ZrO2 (space group P21/c), baddeleyite structure, axes a < b < c, β = 99°, in shear on (110) along [001], other stresses relaxed by DFT (r2SCAN) (remark: on a coarse k-mesh that may miss the band edges) => energy gap Eg at the strain of maximum r2SCAN stress 4.22 eV